Calculated properties

La3CoSb [#221]
functional: r2SCAN+rVV10
number of 5s electrons per antimony atom in filled states: 1.6
mean energy of the filled antimony 5s states measured from the Fermi level: -9.34 eV
number of 5p electrons per antimony atom in filled states: 3.8
mean energy of the filled antimony 5p states measured from the Fermi level: -2.63 eV

UNiGa [#189]
functional: r²SCAN
number of 4s electrons per gallium atom in filled states: 1.0
mean energy of the filled gallium 4s states measured from the Fermi level: -6.76 eV
number of 4p electrons per gallium atom in filled states: 2.1
mean energy of the filled gallium 4p states measured from the Fermi level: -2.92 eV

Nb2V5Mo5 [#12]
functional: r²SCAN
number of 4d electrons per niobium atom in filled states: 4.3
mean energy of the filled niobium 4d states measured from the Fermi level: -2.12 eV
number of 3d electrons per vanadium atom in filled states: 3.8
mean energy of the filled vanadium 3d states measured from the Fermi level: -1.50 eV
number of 4d electrons per molybdenum atom in filled states: 5.3
mean energy of the filled molybdenum 4d states measured from the Fermi level: -2.20 eV

MgIr3B [#189]
functional: r²SCAN
number of 5d electrons per iridium atom in filled states: 8.0
mean energy of the filled iridium 5d states measured from the Fermi level: -3.47 eV
number of 2p electrons per boron atom in filled states: 2.7
mean energy of the filled boron 2p states measured from the Fermi level: -5.29 eV